First-principles data

According to MACE-MPA-0+D3(BJ) (machine-learned potential), C₃H₇PO₂ (space group P-1, triclinic) (at p = 3 GPa) has a volume per atom of 9.1 A^3/atom.

According to SevenNet-l3i5+D3(BJ) (machine-learned potential), Hf₂SnS₄Se₂ (space group P3m1, trigonal) ((0001)-plane biaxial strain: -0.75%) has a ΔE vs. the undeformed cell of 1.189 meV/atom and an average in-plane stress (tensile positive) of -1.125 GPa.

According to HSE06, barium zinc fluoride (Ba₂ZnF₆) (space group I4/mmm, tetragonal) has a unit-cell edge length a of 4.137 Å, a cell length c of 16.21 Å, a theoretical density of 5.434 g/cc, a ⟨d_NN⟩ of 2.270 Å, a minimum first-shell distance around Zn of 1.959 Å and a longest Zn bond length in the first coordination shell of 2.069 Å.

At the PET-OMat-S (machine-learned potential) level, ordered GaP₀.₅As₀.₅ (space group Cm, monoclinic) ((010)-plane biaxial strain: +2%) shows a volume per atom of 23.0 A^3/atom.

At the r²SCAN level, AgAlClBr₃ (space group P1, triclinic) (remark: doubtful) shows a directionally averaged hole effective mass (harmonic mean) of 2.263 mₑ.

At the LDA level, YHfPt₂ intermetallic (space group P4/mmm, tetragonal) (remark: doubtful) shows a DOS near E_F (about ±0.2 eV) of 0.740 states/eV per atom.

According to GGA-PBEsol, tin carbide (Sn₄C₅) (space group C2/m, monoclinic) has a lowest zone-center optical phonon frequency (negative if imaginary) of 77.70 cm⁻¹.

At the TM level, Tl₂SeCl₄Br₂ (space group I4/mmm, tetragonal) ((001)-plane biaxial strain: +3%) shows a conduction-band effective mass of 0.54 mₑ.